formula  theory  remark  log10 of an upper bound on the high-pressure rate constant in s⁻¹ at 200 °C  log10 of an upper bound on the high-pressure rate constant in s⁻¹ at 300 °C  log10 of an upper bound on the high-pressure rate constant in s⁻¹ at 400 °C
gas-phase reaction YCp2Et → YCp2 + Et  a collision-limit estimate on ωB97M(2)//PBE0-D3(BJ)  not checked against measurements  -10.8  -5.5  -1.8
the gas-phase reaction [Al(SiH3)3]2 → 2 Al(SiH3)3  a collision-limit estimate on PBE0-D3(BJ)  not checked against measurements  6.4  9.0  10.8
gas-phase reaction AlBr3(PH3) → AlBr3 + PH3  a collision-limit estimate on CCSD(T)//PBE0-D3(BJ)  not checked against measurements  9.2  10.6  11.6
gas-phase reaction [GaMe2(OEt)]2 → 2 GaMe2(OEt)  a collision-limit estimate on ωB97M(2)//PBE0-D3(BJ)  not checked against measurements  -0.6  3.0  5.6